First-principles data

Compound & Space group & System & Theory & Remark & Result \\
\hline
InGaZnO4 & P2/m & Al on Ga's site next to a vacancy of O, Ga and Zn ordered in rows, charge 0, on the O site with 2 Ga at 1.88 to 2.15 Å and 2 Zn at 1.97 Å, atom: O with 1 Al at 1.76 Å, 2 Zn at 2.00 to 2.01 Å and 1 Ga at 2.23 Å, 1.8 Å from the defect & PBEsol ΔSCF on r2SCAN geometries & such values missed their lab check & core-level O 1s binding-energy shift (relative to the same site in the perfect crystal) -0.03 eV; core-level O 1s binding-energy shift (relative to the mean over O's sites in the perfect crystal) 0.07 eV \\
α-cristobalite SiO2(101) with 4.9 single silanols per nm² & - & O atom (in CH4InO; bonded to H and In; accepting an H bond from O) of the adsorbed product of the step O-InMe2* + H2O → O-InMe(OH)* + CH4 (earlier: InMe3 binds at O-H and loses Me as CH4), coverage 0.61 per nm² & r2SCAN ΔSCF on r2SCAN+rVV10 geometries & not checked against measurements; the product may have lower forms & core-level O 1s binding-energy shift (relative to O bonded to 2 H in gaseous H2O) -2.52 eV; initial-state part of the O 1s shift (relative to O bonded to 2 H in gaseous H2O) 0.02 eV; final-state (screening) part of the O 1s shift (relative to O bonded to 2 H in gaseous H2O) -2.54 eV \\